(010)-oriented Mg8Ag2In surface (space group Imm2), 14.2 Å thick film / DFT-HSE06 / electron work function: 3.6 eV
tin sesquiselenide (space group R-3m), 2D slab, thickness 1 layer / HISS (remark: doubtful) / electron work function: 5.2 eV